When ScCsSe2O8 [P-3m1] (on the lattice of ScTlSe2O8) is calculated with MS2 (remark: doubtful), the harmonic average of the effective mass of holes over crystal directions is 2.886 m0.